Simulation summary

O2 Pb1 Sr1 [P4mm, no. 99] was studied in B3LYP (remark: doubtful: it includes the strain energy of another functional's geometry), where its ΔE$_{mix}$ vs. P4/nmm PbO and P4/nmm SrO equals 15.64 meV/atom.